First-principles data

1. θ-Al2O3 (C2/m), Hf on Al's site, on the Al site with 6 O neighbours at a mean 1.93 Å, net spin 0 μB at charge +1 and 1 μB at charge 0: r2SCAN (remark: such energies were too low in their lab check) vertical photoionization energy for electron emission from charge state 0 2.58 eV, vertical transition energy for radiative hole capture, initial charge state 0 2.99 eV
2. ordered Hf$_{0.5}$Zr$_{0.5}$O$_2$ (Pc), substitutional Au impurity at the Hf site, spin-polarized, total moment 0 μB at charge state -3 and 1 μB at charge state -4: HISS (remark: it has rearranged away from the named sites; one charge is never the lowest (negative U); such values missed their lab check) vertical photoionization energy for electron emission from charge state -4 2.14 eV